r²SCAN+rVV10 run on MnRb3Br5 [Cmcm] finished: largest atomic moment = 4.36 μB, magnetisation = 0.00 T, lead of parallel spins over the best other order = -55 meV per magnetic atom
r²SCAN run on Rb3NiO5Te [P-1] finished: largest atomic moment = 0.70 μB, magnetisation = 0.05 T, lead of parallel spins over the best other order = 0.0 meV per magnetic atom
r²SCAN run on TiOF [P4/mmm] (remark: the magnetic order is undecided) finished: largest atomic moment = 0.22 μB, magnetisation = 0.00 T, size of the spin polarisation at Fermi level = 0.0 %, lead of parallel spins over the best other order = -2.1 meV per magnetic atom
r²SCAN run on Ni3Co2Ce [Cmmm] finished: largest atomic moment = 1.73 μB, magnetisation = 0.45 T, size of the spin polarisation at Fermi level = 67 %